Task: estimate the LDA result for In<sub>2</sub>B<sub>4</sub>N<sub>5</sub>P in P3m1, No. 156.
Answer: calculated band gap 0.00 eV

Q: What does PBEsol give for SnGe<sub>2</sub> in P-6m2, No. 187 ((0001) plane strained biaxially by +2%)?
A: The calculated band gap is 0.00 eV.

Q: What does WC give for CdZnO2 in P-4m2 (remark: doubtful: so small a gap may close between the k-points)?
A: The calculated band gap is 0.02 eV.

Q: What does HSE03 give for BiSb in P4/mmm (started as P4/mmm)?
A: The calculated band gap is 0.00 eV.